Computed values

| compound | symmetry | theory | mean atomic volume [A^3/atom] |
|---|---|---|---|
| tetragonal La₂MnPt₃Ga₄ | P-4m2, no. 115 | r2SCAN | 19.6 |
| orthorhombic Ca₂Al₃Ge | Pmm2, no. 25 | r2SCAN | 24.1 |
| monoclinic Rb₃InBr₆ | P2₁/c, no. 14 | r2SCAN+rVV10 | 36.6 |
| monoclinic AgTi₂Te₄ | P2/m, no. 10 | r2SCAN+rVV10 | 26.2 |